Computed values

a regular C-C bond with added F near the interface of SiO2 on the polar faces of 4H-SiC (model 4), 1.1 Å into the 4H-SiC from interface 1, the Si face, (0001), of 4H-SiC against SiO2; r2SCAN (remark: one site in one model; a metastable level in HSE06; the passivant doesn't stay bonded at the defect; the defect moves or rebonds away from this site; the same calculation in HSE06 missed its lab check); thermodynamic transition level ε(+1/0) relative to the 4H-SiC valence band maximum 1.18 eV